Calculated properties

Crystal	Space group	Method	Result	experiment
intermetallic Y2Ru2Al	C2/c	DFT-r2SCAN	density ρ 6.67 g/cm3; E_compound − E_competing phases 6 meV per atom; atomization energy per atom 5.38 eV atom⁻¹; DOS at the Fermi level 0.66 per eV per atom	-
Hf(HPO3)2	P-3m1	r2SCAN+rVV10	density ρ 4.19 g/cm3; E_compound − E_competing phases -20 meV per atom; atomization energy per atom 5.59 eV atom⁻¹	-
BaNH	Cmcm	r2SCAN+rVV10	density ρ 4.73 g/cm3; E_compound − E_competing phases -85 meV per atom; atomization energy per atom 3.91 eV atom⁻¹	-
CsYCu2P2 (cesium yttrium copper phosphide)	P-3m1	BEEF-vdW	density ρ 5.05 g/cm3; DOS at the Fermi level 0.12 per eV per atom	-
YCuTe2 (yttrium copper telluride)	P3m1	r2SCAN+rVV10	density ρ 6.09 g/cm3; E_compound − E_competing phases 30 meV per atom; atomization energy per atom 4.40 eV atom⁻¹	-
HfSiS	P4/nmm	r2SCAN+rVV10	density ρ 8.01 g/cm3; E_compound − E_competing phases -104 meV per atom; atomization energy per atom 6.16 eV atom⁻¹; DOS at the Fermi level 0.12 per eV per atom	-
intermetallic MgGa	I4_1/a	DFT-r2SCAN	density ρ 4.12 g/cm3; E_compound − E_competing phases 8 meV per atom; atomization energy per atom 2.44 eV atom⁻¹; DOS at the Fermi level 0.31 per eV per atom	-
PbGeS3	P2_1/c	r2SCAN+rVV10	density ρ 5.02 g/cm3; E_compound − E_competing phases -14 meV per atom; atomization energy per atom 3.82 eV atom⁻¹	density 5.05 g/cm³ (monoclinic)
TlMgGaS4 (thallium magnesium gallium sulfide)	I-4	r2SCAN+rVV10	density ρ 4.19 g/cm3; E_compound − E_competing phases 97 meV per atom; atomization energy per atom 3.62 eV atom⁻¹	-
BaErCuS3 (barium erbium copper sulfide)	Cmcm	DFT-r2SCAN	density ρ 5.66 g/cm3; E_compound − E_competing phases -73 meV per atom	-
Zr2Rh2In	P4/mbm	DFT-r2SCAN	density ρ 8.95 g/cm3; E_compound − E_competing phases 7 meV per atom; atomization energy per atom 5.72 eV atom⁻¹; DOS at the Fermi level 0.59 per eV per atom	-
Nb4VSn2Si (niobium vanadium tin silicide)	I4/mcm	DFT-r2SCAN	density ρ 8.11 g/cm3; E_compound − E_competing phases -8 meV per atom; atomization energy per atom 5.60 eV atom⁻¹; DOS at the Fermi level 0.38 per eV per atom	-
Na2SnCl6	R3	r2SCAN+rVV10	density ρ 2.73 g/cm3; E_compound − E_competing phases 11 meV per atom; atomization energy per atom 3.16 eV atom⁻¹	-
Ca4P6N12S	I-43m	DFT-r2SCAN	density ρ 2.79 g/cm3; atomization energy per atom 5.04 eV atom⁻¹	-
Ac2HfTe5 (actinium hafnium telluride)	Pnma	DFT-r2SCAN	density ρ 8.03 g/cm3; E_compound − E_competing phases 20 meV per atom; atomization energy per atom 4.65 eV atom⁻¹	-
Sr4Bi2O (strontium bismuth oxide)	I4/mmm	r2SCAN+rVV10	density ρ 5.97 g/cm3; E_compound − E_competing phases -72 meV per atom; atomization energy per atom 3.98 eV atom⁻¹	-